compound, symmetry, system, theory, remark, result
C₄Cl₆Ge₂O₄Ru, P2₁/c, P = 2 GPa, optB88-vdW, -, calculated lowest direct bandgap 2.993 eV
Co₅Ni₃Cu₂, Amm2, -, EAM (force field), without LO-TO splitting, maximum zone-center phonon frequency (no LO-TO splitting) 308 cm^-1
Nb4Ru5Ag, C2/m, -, HISS, -, calculated band gap Eg 0.00 eV
RhPt₃Pd₂, P4/mmm, -, DFT-PBEsol, -, average volume per atom 14.6 Å3/atom
FeCu₂Ga₃, P4/mmm, -, DFT-PBEsol, -, average volume per atom 12.6 Å3/atom
CaFeSb2O6, R3, -, DFT-PBEsol, -, highest spin moment of any atom 3.637 μ_B
GaNbO₄, P1, -, AM05, doubtful: it includes the strain energy of another functional's geometry, formation energy per atom -2.40 eV atom⁻¹
In₂AlP₂As, Cm, -, PET-MAD-S 1.6 (machine-learned potential), without LO-TO splitting, maximum zone-center phonon frequency (no LO-TO splitting) 409 cm^-1
NiTe₅, Cmmm, -, DFT (LDA), doubtful, mean density of states in a window of roughly ±0.2 eV centred on EF 0.637 states/eV per atom
Ne, Im3̄m, under biaxial strain of +3% in the (001) plane, PET-MAD-S 1.6+D3(BJ) (machine-learned potential), -, average volume per atom 17.1 Å3/atom
CoFeBi2O8, Cmmm, -, DFT (r2SCAN), "doubtful: the run may have ended in a false, metastable or unconverged electronic or spin state", net magnetization 0.39 μB/atom
CsUZrTe₅, Pmma, sheared by +0.75% between the [001] and [010] axes, hybrid DFT (HSE06), -, calculated band gap Eg 0.00 eV